* AcLaTl2Te3Se (C2/m), under biaxial strain of -0.5% in the (001) plane: GGA-PBEsol electron effective mass m* 0.65 m0
* Pb3ZnS4 (Pmm2): GGA-PBEsol (remark: doubtful: the gap is so narrow that the bands may be inverted) electron effective mass m* 0.17 m0
* LiAsO2 (P4/nmm): rev-vdW-DF2 electron effective mass m* 0.25 m0
* NaSnF2Br (P21/m), constrained to the NaSnF2Cl lattice: r²SCAN electron effective mass m* 0.64 m0
* C2H9N5S7 (P-1): r²SCAN (remark: doubtful) electron effective mass m* 3.03 m0
* Sr3Ge2O7 (I4/mmm), +3% [110] uniaxial strain, lateral dimensions fixed: GGA-PBEsol electron effective mass m* 0.33 m0
* cubic InP (F-43m), +6.75% [001]/[110] shear strain: GLLB-SC electron effective mass m* 0.07 m0 [measured: unstrained InP (zincblende, F-43m): electron mass 0.077 m_e (300 K)]
* ordered Ba0.5Sr0.5Bi2O6 (C2/m), under biaxial strain of +1.6% in the (001) plane: mBJ electron effective mass m* 0.65 m0
* GaBNAs (Cmm2): mTASK electron effective mass m* 0.29 m0
* GaSe2 (P1), uniaxial strain ∥ [100]: +2.4%: GGA-PBEsol electron effective mass m* 0.16 m0
* ZnAt2 (I-42d): HSE electron effective mass m* 0.23 m0
* Tl3SeO4F (I4/mcm): r²SCAN electron effective mass m* 0.52 m0
* KAgC2N2 (R-3m), -3% uniaxial strain along [1-100]: TASK (remark: doubtful) electron effective mass m* 0.99 m0
* ordered Sb2Se1.25S0.25Te1.5 (Cm), +3% [100] uniaxial strain, lateral dimensions fixed: rev-vdW-DF2 electron effective mass m* 0.15 m0
* CuS2O7 (P-1): r²SCAN (remark: doubtful) electron effective mass m* 2.63 m0
* C6Cl2N2S4 (P21/c), at 2 GPa: r²SCAN+D4 electron effective mass m* 1.18 m0